Simulation summary

vdW-DF3-opt2 run on orthorhombic InAsSe (Pnma, orthorhombic) finished: magnetic moment per atom = 0.00 μB per atom